Me3GeNMe2 at 130 °C by B3LYP-D3(BJ) energies with OrbMol vibrations in transition-state theory and a hole-coating simulation → log10 of the slower surface's coated share -10.8
SiH3(NCC(F)(F)F), 200 °C by B3LYP-D3(BJ) energies with OrbMol vibrations in transition-state theory and a hole-coating simulation → log10 of the slower surface's coated share -3.61
SiH3(NH2), 100 °C by B3LYP-D3(BJ) energies with OrbMol vibrations in transition-state theory and a hole-coating simulation → log10 of the slower surface's coated share -8.14
SiHCl2(NCCCC) reacting at 150°C by B3LYP-D3(BJ) energies with OrbMol vibrations in transition-state theory and a hole-coating simulation → log10 of the slower surface's coated share -3.57
GeHMe(NMe2)2, 100 °C by B3LYP-D3(BJ) energies with OrbMol vibrations in transition-state theory and a hole-coating simulation → log10 of the slower surface's coated share -9.62
Ge(CF)2Cl2 reacting at 130°C by B3LYP-D3(BJ) energies with OrbMol vibrations in transition-state theory and a hole-coating simulation → log10 of the slower surface's coated share -3.70